{"compound": "diamond (C)", "system": "Be–S complex (Be(C)–S(C)), charge -1, spin 1/2, about Cs symmetry, nucleus: S with 3 C at 1.70 to 1.78 Å and 1 Be at 1.76 Å, part of the defect and with the most spin", "method": "HSE06", "remark": "the isotropic part lacks core polarization", "³³S principal hyperfine coupling constant of smallest magnitude [MHz]": -4.46, "principal component of A(³³S) with the second-largest magnitude [MHz]": -7.46, "largest-magnitude principal value of the ³³S hyperfine tensor [MHz]": 71.9}